First-principles data

Crystal  Symmetry  Theory  Computed VBM–CBM gap [eV]
CaIn  Pm-3m, no. 221  HSE06  0.00
RbNiSe₂  C2/c, no. 15  r2SCAN  0.00